{"formula": "IrFeYGe2", "sg": "I-4m2", "xc": "r²SCAN", "DOS at the Fermi level (SOC included) [per eV per atom]": 0.58}
{"formula": "C9H13N5S2", "sg": "P-1", "xc": "r2SCAN+rVV10", "energy offset between the first and second valence bands [eV]": 0.07}
{"formula": "Ti3Ga2Al", "sg": "C2/c", "xc": "r²SCAN", "ħω_p [eV]": 2.26, "RMS Fermi velocity [×10⁵ m/s]": 2.76, "product of resistivity and mean free path [×10⁻¹⁶ Ω m²]": 29.6, "plasma frequency along the direction where it is lowest [eV]": 1.91, "ωp,max [eV]": 2.49, "resistivity scaling figure of merit ρλ for the best axis [×10⁻¹⁶ Ω m²]": 26.6}
{"formula": "GaAg3Ba2", "sg": "Imm2", "xc": "r²SCAN", "remark": "metallic, and in good metals electrons carry most of the heat", "B/G ratio": 3.01, "longitudinal acoustic velocity [km s⁻¹]": 2.92, "speed of sound (transverse waves) [km s⁻¹]": 1.40, "average sound velocity [km s⁻¹]": 1.58, "TD [K]": 152, "κL,min [W/(m·K)]": 0.33}
{"formula": "Ca3UN4", "sg": "P2/c", "xc": "r²SCAN", "number of electrons in occupied 6d states per U atom": 2.1, "uranium 6d band centre (filled states only, valence band top at zero) [eV]": -2.31, "number of electrons in occupied 5f states per U atom": 2.6, "uranium 5f band centre (filled states only, valence band top at zero) [eV]": -1.02, "number of electrons in occupied 2p states per N atom": 4.3, "nitrogen 2p band centre (filled states only, valence band top at zero) [eV]": -1.31}
{"formula": "Fe2TlLiI8", "sg": "C2/m", "xc": "r2SCAN+U+rVV10", "dNN(Fe–I) [angstrom]": 2.54, "dNN(Li–I) [angstrom]": 2.91, "dNN(Tl–I) [angstrom]": 3.47}
{"formula": "Al3AuTi2", "sg": "R-3m", "xc": "r²SCAN", "Bader volume averaged over Ti sites [Å3]": 13.0, "Bader volume averaged over Au sites [Å3]": 31.4, "Bader volume averaged over Al sites [Å3]": 13.1}
{"formula": "Zn5Pt6Ti", "sg": "C2/m", "xc": "r²SCAN", "interband imaginary permittivity ε″ at 3 eV": 16, "interband imaginary permittivity ε″ at 5 eV": 8.3}
{"formula": "PbN2Cl2", "sg": "C2/m", "xc": "r2SCAN+rVV10", "electric field gradient Vzz at Pb [×10²¹ V/m²]": 10.9, "η of the EFG at Pb": 0.02, "electric field gradient Vzz at N [×10²¹ V/m²]": -11.4, "η of the EFG at N": 0.00, "N quadrupolar coupling magnitude [MHz]": 5.64, "highest-frequency N NQR line [MHz]": 4.24}
{"formula": "CaAs", "sg": "P63/mmc", "xc": "r2SCAN+rVV10", "Ca 3d contribution to N(EF) in states per eV per Ca atom": 0.096, "As 4s contribution to N(EF) in states per eV per As atom": 0.018, "As 4p contribution to N(EF) in states per eV per As atom": 0.34}
{"formula": "Sc4LaS6", "sg": "Cmcm", "xc": "r²SCAN", "La 5d contribution to N(EF) in states per eV per La atom": 0.16, "La 4f contribution to N(EF) in states per eV per La atom": 0.094, "Sc 3d contribution to N(EF) in states per eV per Sc atom": 0.79, "S 3p contribution to N(EF) in states per eV per S atom": 0.049}
{"formula": "Al3GaNiY", "sg": "Cmcm", "xc": "r²SCAN", "bulk elastic modulus [GPa]": 98}
{"formula": "AgPt2La5", "sg": "I4/mcm", "xc": "r²SCAN", "μ_0M_s [T]": 0.060, "P(EF) [%]": -1}
{"formula": "CuMnScSi2", "sg": "I-4m2", "xc": "r²SCAN", "bulk elastic modulus [GPa]": 113}
{"formula": "Mo3YB7", "sg": "Pnma", "xc": "r²SCAN", "mean Bader effective charge QB of Y [e]": 1.66, "mean Bader effective charge QB of Mo [e]": 0.86, "mean Bader effective charge QB of B [e]": -0.60}
{"formula": "W2Ag2O7", "sg": "C2/m", "xc": "r²SCAN", "energy offset between the first and second valence bands [eV]": 0.13}
{"formula": "CaMnRhSi2", "sg": "I-4m2", "xc": "r²SCAN", "magnetic moment [μ_B/atom]": 0.55}
{"formula": "SnIn2Au2", "sg": "Cmcm", "xc": "r²SCAN", "bulk resistivity times mean free path along the axis where the product is largest [×10⁻¹⁶ Ω m²]": 23.5}
{"formula": "AgPd3Sb8", "sg": "R-3", "xc": "r²SCAN", "cell volume per atom [A^3/atom]": 23.8}
{"formula": "ScMgPd", "sg": "Cmcm", "xc": "r²SCAN", "formation energy [eV/atom]": -0.62}
{"formula": "Bi3Cs2", "sg": "Fmmm", "xc": "HSE", "calculated Eg (with SOC) [eV]": 0.00}
{"formula": "Nb2TeO8", "sg": "C2/m", "xc": "r2SCAN shifted to the HSE06 gap", "long-wavelength refractive index": 1.99, "high-frequency dielectric constant": 3.95, "refractive index at a wavelength of 589 nm": 2.04, "static electronic birefringence": 0.135, "589 nm birefringence": 0.149, "Abbe coefficient": 29}
{"formula": "VCu2Br6", "sg": "C2/c", "xc": "r2SCAN+U+rVV10", "spin polarization P of the electric current [%]": 100}
{"formula": "LuGeTe3", "sg": "P-31m", "xc": "r2SCAN+rVV10 shifted to the HSE06 gap", "long-wavelength refractive index": 3.05, "high-frequency dielectric constant": 9.28, "refractive index at a wavelength of 589 nm": 3.72, "static electronic birefringence": 0.394, "589 nm birefringence": 0.658, "photon energy at which the direct absorption coefficient reaches 1 μm⁻¹ [eV]": 1.60}